First-principles data

| crystal | symmetry | case | functional | remark | result |
|---|---|---|---|---|---|
| monoclinic CoPS | P21/c, monoclinic | (010) face, 13.4 Å thick | HSE06 | - | electron affinity 4.47 eV |
| orthorhombic MgCd2SSe2 | Imm2, orthorhombic | (010) face, 12.6 Å thick | PBEsol+D3(BJ) | - | VBM depth below vacuum 6.00 eV |
| tetragonal MgCN2 | I-42d, tetragonal | - | HSE06 | - | volume 14.1 Å³ per atom |
| Cu2SnBr6 | R-3 | sheet, 3 layers | r2SCAN+D3(BJ) | - | electron affinity 5.48 eV |
| orthorhombic Zn2GaNO2 | Cmc21, orthorhombic | (100) face, 4.8 Å thick | LDA | - | electron affinity 4.15 eV |
| tetragonal Ru3Pt5 | P4/mmm, tetragonal | (110) face, 9.6 Å thick | r2SCAN | - | average nearest-neighbor distance ⟨d_NN⟩ 2.621 angstrom; separation of the film's two opposite outermost atomic planes 7.665 angstrom; shortest interatomic distance 2.534 angstrom |
| monoclinic BaZrWN4 | P21/m, monoclinic | (110) face, 8.0 Å thick | PBEsol | doubtful: the cells may differ in a second way, such as a distortion that only some of them made, so their differences needn't come from the stated change | electron affinity 2.03 eV |
| monoclinic Cr2Si2O7 | C2/m, monoclinic | Ni replacing Cr, 1/6 substitution | GAM | not the ground state | total spin moment per cell 16 μB; maximum local spin moment 2.905 μB |
| monoclinic MgCdZnO3 | C2/m, monoclinic | neutral Cd on the Zn site, supercell of 36 atoms | HSE06 | - | calculated width of the largest electronic gap close to E_F 2.119 eV; calculated HOMO-LUMO energy gap ΔE_HL 2.119 eV |
| orthorhombic La2Ni2Ga | Cmmm, orthorhombic | neutral Ni on the Ga site, vs. pure elements, 30 atoms/cell | MACE-MPA-0 (machine-learned potential) | - | defect formation energy 1.05 eV |
| tetragonal Zr4NiZn3 | P4/mmm, tetragonal | (110) face, 6.9 Å thick | HISS | - | work function φ 4.10 eV |
| cubic Sc6In2O | Fm-3m, cubic | Pb replacing In, 1/8 substitution | r2SCAN+SOC | - | density of states within about 0.4 eV of the Fermi energy 1.051 states/eV per atom |